First-principles data

| Formula | Space group | Case | Functional | Remark | Total spin moment per cell [μ_B] | Largest local spin magnetic moment μ_spin [μ_B] |
|---|---|---|---|---|---|---|
| alpha-Ga₂O₃ | - | Ni substituting for Ga (NiGa), 1 out of 28 | DFT-LDA | - | 1 | 0.737 |
| fergusonite YNbO4 | C2/c | Hf substituting for Y, 1 in 8 | GGA-PBEsol | doubtful | 0.404 | 0.049 |